Calculated properties

CaO₄VZn (Imma) / r²SCAN+D3(BJ)-ATM / ΔEf -2.5 eV atom⁻¹
AsPb₄Sb₃Sr₂ (Cm) / vdW-DF3-opt1 (remark: doubtful: it includes the strain energy of another functional's geometry) / ΔEf -0.5 eV atom⁻¹
BaBrTe (Immm) / optPBE-vdW / ΔEf -1.9 eV atom⁻¹
AuSiY (P-6m2) / OFR2 / ΔEf -0.9 eV atom⁻¹